Simulation summary

PBE+D3(BJ) predicts that monoclinic ordered Mg0.5Zn0.5I2 (P2/m) has an electron effective mass m* of 0.55 m_0.

PBEsol gives Li2TaNbO6 (R-3) an electron effective mass m* of 0.61 m_0.

LDA predicts that monoclinic In6S3Se2Te (Cm) (uniaxial [100] strain of -3.6%, laterally clamped) has an electron effective mass m* of 0.08 m_0.

vdW-DF-cx predicts that monoclinic GeHf2N8Si2Zr (C2) (-1% [010] uniaxial strain) (remark: doubtful: the differences between the cells may be largely numerical noise or rounding) has an electron effective mass m* of 0.63 m_0.

rev-vdW-DF2 gives trigonal ordered WS1.75Se0.25 (P3m1) (-2% [11-20] uniaxial strain) (remark: doubtful) an electron effective mass m* of 0.56 m_0.

AM05 gives trigonal AlGa2N6Sc3 (P3m1) an electron effective mass m* of 0.27 m_0.

PBEsol gives tetragonal BrCl2CsSn (P4/mmm) (remark: doubtful: the gap is so narrow that the bands may be inverted) an electron effective mass m* of 0.06 m_0.

vdW-DF-cx gives monoclinic ordered Sb2Se0.5S2.5 (P21/m) an electron effective mass m* of 0.44 m_0.

rev-vdW-DF2 gives monoclinic ordered GeS0.5Se0.5 (P21/m) an electron effective mass m* of 0.25 m_0.

PBEsol predicts that monoclinic Al2O6ScY (P21/c) has an electron effective mass m* of 0.47 m_0.

PBEsol predicts that monoclinic ordered Ga0.5Al0.5N (Cm) (uniaxial [010] strain of +1%, laterally clamped) has an electron effective mass m* of 0.24 m_0.

PBE+D3(BJ) predicts that monoclinic In3SSeTe (Cm) (at 3 GPa) (remark: doubtful: the gap is so narrow that the bands may be inverted) has an electron effective mass m* of 0.09 m_0.

PBE+rVV10L gives KNaMgF4 (I4mm) (-3.6% biaxial strain in the (001) plane) an electron effective mass m* of 0.58 m_0.

PW91 gives cubic Br3CsPb (Pm-3m) (-0.8% [111] uniaxial strain) an electron effective mass m* of 0.22 m_0.

PBEsol predicts that a two-dimensional crystal of ITeY has an electron effective mass m* of 0.62 m_0.

PBEsol gives tetragonal AgCl6CsInK (P4/nmm) an electron effective mass m* of 0.26 m_0.

PBEsol gives Y2GeSiO7 (C2/m) (-1% uniaxial strain along [100]) an electron effective mass m* of 0.48 m_0.

PBEsol predicts that rhombohedral CdO6Sn2Zn (R3) (under biaxial strain of -1.5% in the (10-10) plane) has an electron effective mass m* of 0.18 m_0.

PBEsol predicts that rhombohedral AlB4N5 (R3m) has an electron effective mass m* of 0.50 m_0.

PBEsol predicts that triclinic AsO8SbV2 (P1) (remark: doubtful) has an electron effective mass m* of 4.95 m_0.

PBE+D3(BJ) predicts that boehmite (AlHO2) (Cmc21) (under biaxial strain of +0.8% in the (010) plane) has an electron effective mass m* of 0.42 m_0.

PBEsol gives TaSbO5 (Amm2) (-1.6% uniaxial strain along [010]) an electron effective mass m* of 0.47 m_0.

PBE+D3 predicts that orthorhombic LiNa2S3 (Amm2) has an electron effective mass m* of 0.35 m_0.

PBE predicts that orthorhombic GeO6Ti2 (C222) (remark: doubtful) has an electron effective mass m* of 1.59 m_0.

r2SCAN predicts that orthorhombic MgO10Sn4Zn (Amm2) has an electron effective mass m* of 0.27 m_0.

PBEsol gives monoclinic ordered Mg0.5Zn0.5Se (Cm) an electron effective mass m* of 0.14 m_0.

GFN1-xTB (tight binding) predicts that a two-dimensional crystal of Mo3S5Te (in-plane ε_xx = ε_yy = +2%) has an electron effective mass m* of 0.57 m_0.

PBEsol gives monoclinic O5TaV (P21/m) (+0.5% [100] uniaxial strain) an electron effective mass m* of 2.52 m_0.

PBEsol gives GeSiN2O (Cc) (+1.5% biaxial strain in the (010) plane) an electron effective mass m* of 0.42 m_0.

r2SCAN+D3(BJ) gives monoclinic S6Sn2Zr (C2/m) an electron effective mass m* of 0.78 m_0.

PBE predicts that a two-dimensional crystal of ordered WSe1.5S0.5 (uniaxial strain of +1% parallel to the shortest primitive vector) has an electron effective mass m* of 0.34 m_0.

r2SCAN predicts that Ruddlesden-Popper Sr2SnO4 (I4/mmm) (+1.6% biaxial strain in the (110) plane) has an electron effective mass m* of 0.36 m_0.